Simulation summary

[DFT-LDA] Cr3GaTiSe8 (R3m), moments aligned in the same direction: magnetization M = 0.68 μB/atom
[r2SCAN meta-GGA] V2Nb2O7 (C2/m), in the unit cell of V2Ti2O7: calculated E_gap = 0.00 eV